{"compound": "amorphous SiBCN with 8% H (modelled as Si28B24N54C8H10)", "system": "one Kr atom", "method": "r2SCAN+rVV10", "remark": "not checked against measurements; the glass is a bond-switching model; in some cells counted from a lower form of the glass", "median percolation barrier for diffusion through 5 glass cells, each measured from its deepest site [eV]": 2.49, "diffusion barrier height ΔE‡ + ΔZPE (highest point of the easiest path through the glass minus the lowest site, median of 5 cells) [eV]": 2.50}
{"compound": "non-crystalline Al₂SiO₅", "system": "one N2 molecule, at one cell's bottleneck, in a ring of 3 Al, 3 Si and 6 O atoms, centred 1.95 Å from the nearest atom of the undisturbed glass, closest contact N to O 2.25 Å", "method": "PBE0-D3(BJ) on r2SCAN+rVV10 geometries", "remark": "not checked against measurements; a learned potential made the glass; bonds of the glass change; counted from a lower form of the glass; the top is approximate, as no saddle converged", "diffusion activation energy ED (maximum along the most favourable pathway through the glass, measured from the most stable site) [eV]": 2.29}
{"compound": "Si₃₀C₁₀O₅₅H₃₀ model of organosilicate glass (SiCOH) with a methyl-to-silicon ratio of 1:3", "system": "one NO molecule", "method": "r2SCAN on r2SCAN+rVV10 geometries", "remark": "not checked against measurements; the glass is a bond-switching model; the search can miss sites where the gas takes an electron or reacts; in some cells the gas only turns or shifts at the saddle, or the top is approximate, as no saddle converged, or the barrier is only a lower bound for its path, or a lower site may be missing", "median percolation barrier for diffusion through 5 glass cells, each measured from its deepest site [eV]": 0.59}
{"compound": "a-BN (sp²)", "system": "one Ne atom, at one cell's bottleneck, in a ring of 9 B and 9 N atoms, centred 2.17 Å from the nearest atom of the undisturbed glass, closest contact Ne to N 2.36 Å", "method": "rev-vdW-DF2 on r2SCAN+rVV10 geometries", "remark": "not checked against measurements; the glass is a bond-switching model; counted from a lower form of the glass", "diffusion activation energy ED (maximum along the most favourable pathway through the glass, measured from the most stable site) [eV]": 0.67}